orthorhombic ZrNb2 (010) in Fmmm, #69, 14.8 Å thick by DFT-PBE -> work function Φ 4.3 eV
rhombohedral InGaPSb in R3m, #160, point defect In_{i} (q = 0), supercell size: 28 atoms, reference: pure elements by DFT-PBEsol -> formation enthalpy 0.9 eV
hexagonal W2MoN3 (11-20) in P-6m2, #187, 7.1 Å thick by DFT-PBEsol -> mean nearest-neighbour (NN) spacing 2.101 Å, slab thickness between the outermost nuclei 5.554 Å, minimum atomic pair distance r_min 2.041 Å
orthorhombic InAlN2 (100) in Pna2_1, #33, 11.5 Å thick by PBE+D3(BJ) -> EA 4.1 eV
Al2MnCu in P4/mmm, (110) surface, 8.0 Å film by optB88-vdW -> work function Φ 4.5 eV
α-elemental iron (111), 8.9 Å thick by DFT-PBEsol -> mean nearest-neighbour (NN) spacing 2.342 Å, slab thickness between the outermost nuclei 7.812 Å
protactinium diantimonide, film with its surfaces parallel to the (100) planes, thickness ≈ 9 Å by DFT-r2SCAN -> ionization potential (IP) 4.4 eV
orthorhombic Pt2GeSi in Pmc2_1, #26 by DFT-PBE -> cell parameter a 3.683 Å, b-axis length 6.092 Å, lattice constant c 5.742 Å, ρ 12.65 g/cm³, mean nearest-neighbour (NN) spacing 2.449 Å, minimum atomic pair distance r_min 2.404 Å
monoclinic MgZnO2 in Cm, #8, point defect V_{O} (q = 0) (site 8 of 8), 32 atoms per supercell by DFT-r2SCAN -> computed largest gap near EF 1.793 eV, computed ε(lowest unoccupied) − ε(highest occupied) 1.793 eV; vs experimental value: Mg0.5Zn0.5O (alloy): band gap = 4.5 eV (film)
trigonal Cd4Hg2STe5 in P3m1, #156, point defect V_{Cd} (q = 0) (site 4 of 4), 36 atoms per supercell by DFT-PBE -> average outward displacement of the defect's nearest neighbors -0.208 Å, largest displacement magnitude among host-lattice atoms 0.660 Å
tetragonal copper indium selenide in P-4m2, #115, point defect V_{In} (q = 0), 32 atoms per supercell by DFT-PBEsol -> average outward displacement of the defect's nearest neighbors -0.199 Å, largest displacement magnitude among host-lattice atoms 0.202 Å
monoclinic Pd3PtGe2Si2 in Cm, #8 by DFT (LDA) -> mean atomic volume 15 Å³ per atom
tetragonal V2MnFe (110) in P4/mmm, #123, 4.0 Å thick by DFT (LDA) (remark: doubtful) -> DOS near EF (about ±0.2 eV) 1.149 states/eV per atom
rhombohedral manganese monosulfide in R-3m, #166, point defect N_{S}, 1 of 14 replaced by DFT-PBEsol (remark: doubtful) -> total magnetization of the cell 0.001 μ_B, maximum local spin moment 3.539 μ_B
monoclinic Zn6S2Se3Te in Pm, #6 by DFT-r2SCAN -> cell parameter a 6.915 Å, b-axis length 4.001 Å, lattice constant c 9.777 Å
hexagonal WSSe in P-6m2, #187, point defect Br_{Se}, 1 of 8 replaced by PBE+D3(BJ) -> substitution energy 1.2 eV
beta-Sn3N4 in P63/m, (0001) surface, 3.5 Å film by DFT-r2SCAN -> surface energy per unit area 1.0 J m-2
wurtzite magnesium telluride (11-20), 16.0 Å thick by DFT-HSE06 -> computed min. direct gap 3.407 eV; vs experimental value: bulk MgTe (β, wurtzite, P63mc): band gap = 3.49 eV (direct)
orthorhombic Ge2Si3 in Imm2, #44, point defect V_{Si} (q = 0) (site 5 of 6), 30 atoms per supercell by DFT-PBEsol -> average outward displacement of the defect's nearest neighbors -0.234 Å, largest displacement magnitude among host-lattice atoms 0.248 Å
hexagonal niobium(IV) selenide in P6_3/mmc, #194, two-dimensional structure, N = 2 layers by PBE+D3(BJ) -> mean nearest-neighbour (NN) spacing 2.593 Å, distance between the outermost atomic planes 9.459 Å, avg. interlayer spacing 6.088 Å
hexagonal Sc3Al (0001) in P6_3/mmc, #194, 9.9 Å thick by DFT (LDA) (remark: doubtful: it includes the strain energy of another functional's geometry) -> surface energy per unit area 1.5 J m-2
cubic FeNi2O4 in Fd-3m, #227 by PET-OMat-S (machine-learned potential) -> mean atomic volume 10 Å³ per atom
trigonal Ge5Si3 in P3m1, #156, point defect V_{Ge} (q = 0) (site 1 of 5), 32 atoms per supercell by DFT-r2SCAN -> average outward displacement of the defect's nearest neighbors -0.618 Å, largest displacement magnitude among host-lattice atoms 2.112 Å
TaNb5N6 in Pmm2, neutral Ta-on-Nb antisite (site 1 of 3), 24-atom cell, from the pure elements by SevenNet-l3i5 (machine-learned potential) -> formation enthalpy -0.2 eV